DFT results

β-Si3N4(0001) with 6.0 NH2 and 6.0 NH per nm², reaction Si-N-H* + AlMe3 → Si-N-AlMe2* + CH4 (next cycle's ligand exchange; following N-H* + SiCl4 → N-SiCl3* + HCl and then N-SiCl3* + NH3 → N-SiCl2(NH2)* + HCl and then N-SiCl2(NH2)* + NH3 → N-SiCl(NH2)2* + HCl and then N-SiCl(NH2)2* + NH3 → N-Si(NH2)3* + HCl; the grafted Si is bonded to one NH of the surface), 1.50 nm² cell by HSE06-D3(BJ)//r²SCAN+rVV10 with a ωB97M-V cluster correction (remark: r2SCAN+rVV10 missed its lab check on barriers) -> activation energy from the adsorbed state 1.40 eV, relative energy of the TS (separated reactants = 0) -0.18 eV, Ea,rev (from adsorbed products) 2.00 eV
Si(100)-(2×1), with one H on each dimer atom, reaction Si-H* + Ti(OMe)4 → Si-Ti(OMe)3* + MeOH (ligand exchange on a hydrogen-ended surface), 1.18 nm² cell by HSE06-D3(BJ)//r²SCAN+rVV10 (remark: not checked against measurements) -> activation energy from the adsorbed state 1.12 eV, relative energy of the TS (separated reactants = 0) 0.49 eV, Ea,rev (from adsorbed products) 0.70 eV, largest energy rise from any state to any later state along the reaction coordinate, including product desorption 1.12 eV
H-Ge(110) surface with each top Ge atom singly terminated, etch step (*Ge)(*GeH)2GeF + H2O(g) → (*GeH)2GeF(OH) + *GeH (H2O breaking the Ge-Ge back bond), 1.36 nm² cell by r²SCAN+rVV10 (remark: this method missed its lab check on barriers) -> activation energy from the adsorbed state 1.41 eV, relative TS energy (separated reactants = 0) 1.10 eV, Ea (reverse) 0.82 eV
alpha-cristobalite SiO₂ (101) surface, single silanol coverage 4.9 /nm², reaction O-Ni(C5H5)* + N2H4 → O-Ni(NHNH2)* + CpH (co-reactant's ligand exchange; following O-H* + NiCp2 → O-Ni(C5H5)* + CpH; the grafted Ni is bonded to one O of the surface), 1.63 nm² cell by ωB97M-V//r²SCAN+rVV10 (remark: r2SCAN+rVV10 missed its lab check on barriers) -> activation energy from the adsorbed state 1.90 eV, saddle-point energy relative to the separated reactants 0.68 eV, activation energy of the reverse reaction starting from the adsorbed products 0.10 eV, overall barrier height, largest energy difference between any state and a later, higher one, counting desorption 1.90 eV
hydroxylated wz-ZnO(101̄0) surface bearing 3.0 terminal and 3.0 bridging OH plus 3.0 H₂O per nm², reaction O-H* + SiH2(NEt2)2 → O-SiH2(NEt2)* + HNEt2 (first ligand exchange), 1.34 nm² cell by HSE06-D3(BJ)//r²SCAN+rVV10 (remark: r2SCAN+rVV10 missed its lab check on barriers; a higher saddle may lie on the way; a lower path may exist; crowded by its periodic images) -> activation energy from the adsorbed state 0.32 eV, saddle-point energy relative to the separated reactants -0.53 eV